Within DFT (r2SCAN), TlPbBO3 in P3 is found to have a formation energy of -1.71 eV per atom.
Within hybrid DFT (HSE06), trigonal thallium bismuth diselenide in P3m1 is found to have a calculated least direct gap of 0.56 eV.
Within r2SCAN+rVV10, RuAsP in P2/m is found to have a static dielectric constant of 30.5.
Within DFT (PBEsol), hexagonal Ge$_2$Ni$_3$Pd$_3$Si in P-62m is found to have a phonon-limited resistivity at 300 K of 17.4 μΩ cm.
Within optB86b-vdW, rhombohedral indium gallium chloride (In$_3$Ga$_2$Cl$_7$) in R3 is found to have a density of 3.32 g/cm³ and an energy above competing phases of 30 meV/atom.
Within r2SCAN+rVV10, rhombohedral ruthenium tetraoxide in R3c is found to have a magnetic moment of 0.00 μB per atom.
Within r2SCAN, for the best-conducting or the mean polarisation, CaNiGe in P4/nmm is found to have an energy of the lowest plasmon for the best-conducting or the mean polarisation of 14.16 eV.
Within DFT (r2SCAN), MnCuAl2 in P4/mmm is found to have a volume of 13.3 Å³ per atom.